DFT results

rMS-RPBEl predicts that LaAl2B2 [P-3m1] has a formation energy of -0.15 eV/atom.
PBEsol predicts that MgNaBO₃ [No. 2] has a formation energy of -2.42 eV/atom.
PBEsol predicts that Mg2SiSe4 [I-42m] has a formation energy of -0.86 eV/atom.
rev-vdW-DF2 predicts that TeSe₂ [No. 5] has a formation energy of -0.02 eV/atom.